Calculated properties

crystal  case  functional  remark  result
OH-terminated amorphous HfO2 (6.7 OH nm⁻²)  bis(ethylcyclopentadienyl)ruthenium adsorbed on a full inhibitor layer of butanethiol (bound by BuSH + OH* → C4H9S* + H2O; 3.3 per nm²), supercell area of 1.19 nm²  transition-state theory on optB88-vdW//r2SCAN+rVV10  not checked against measurements; one patch of a glass that a learned potential made; with estimated vibrations  Ea(molecular desorption, 250 °C) in the Arrhenius rate law 0.92 eV; log10 of the molecular desorption rate constant in s⁻¹ at 150 °C 7.3; log10 of the molecular desorption rate constant in s⁻¹ at 250 °C 9.4; log10 of the molecular desorption rate constant in s⁻¹ at 350 °C 10.8
amorphous SiO2 with 4.1 OH per nm²  methoxo(methyl)bis(methylcyclopentadienyl)hafnium adsorbed on a full inhibitor layer of butylphosphonic acid (bound by BuPO3H2 + OH* → PC4H10O3* + H2O; 3.4 per nm²), less one molecule per cell,, 1.45 nm² cell  transition-state theory on r2SCAN+rVV10  not checked against measurements; a better pose may have been missed; one patch of a glass that a learned potential made; the slab has a lower form; with estimated vibrations  Ea(molecular desorption, 250 °C) in the Arrhenius rate law 0.74 eV; log10 of the prefactor of molecular desorption in s⁻¹ at 250 °C 18.8; log10 of the molecular desorption rate constant in s⁻¹ at 150 °C 9.9; log10 of the molecular desorption rate constant in s⁻¹ at 250 °C 11.6; log10 of the molecular desorption rate constant in s⁻¹ at 350 °C 12.8
amorphous Si3N4 with surface densities of 4.3 NH2 and 4.3 NH per nm²  Mo(CO)6 adsorbed on a full inhibitor layer of 1,2,4-triazole (bound by triazole + NH2* → C2H2N3* + NH3; 3.4 per nm²), less one molecule per cell,, supercell area of 1.16 nm²  transition-state theory on rev-vdW-DF2//r2SCAN+rVV10  not checked against measurements; one patch of a glass that a learned potential made; the slab has a lower form; with estimated vibrations  Ea(molecular desorption, 250 °C) in the Arrhenius rate law 0.50 eV; log10 of the molecular desorption rate constant in s⁻¹ at 150 °C 10.5; log10 of the molecular desorption rate constant in s⁻¹ at 250 °C 11.6; log10 of the molecular desorption rate constant in s⁻¹ at 350 °C 12.4
bare W(110)  methoxo(methyl)bis(methylcyclopentadienyl)hafnium adsorbed, 1.13 nm² cell  transition-state theory on rev-vdW-DF2//r2SCAN+rVV10  this method missed its lab check on desorption; crowded by its periodic images; the adsorbed molecule has a nearly broken bond  Ea(molecular desorption, 250 °C) in the Arrhenius rate law 2.66 eV; log10 of the molecular desorption rate constant in s⁻¹ at 150 °C -10.2; log10 of the molecular desorption rate constant in s⁻¹ at 250 °C -4.1; log10 of the molecular desorption rate constant in s⁻¹ at 350 °C 0.0; log10 of the molecular desorption rate constant in s⁻¹ at 450 °C 2.9
bare Ru(0001) surface  bis(cyclopentadienyl)ruthenium adsorbed on a full inhibitor layer of bis(dimethylamino)dimethylsilane (bound by SiMe2(NMe2)2 → SiC6H17N2* + ½ H2; 1.9 per nm²), less one molecule per cell,, supercell area of 1.57 nm²  transition-state theory on r2SCAN+rVV10  not checked against measurements; it binds more strongly between the inhibitors; rates may be too high at low temperature; with estimated vibrations  Ea(molecular desorption, 250 °C) in the Arrhenius rate law 0.93 eV; log10 of the prefactor of molecular desorption in s⁻¹ at 250 °C 16.3; log10 of the molecular desorption rate constant in s⁻¹ at 150 °C 5.2; log10 of the molecular desorption rate constant in s⁻¹ at 250 °C 7.3; log10 of the molecular desorption rate constant in s⁻¹ at 350 °C 8.7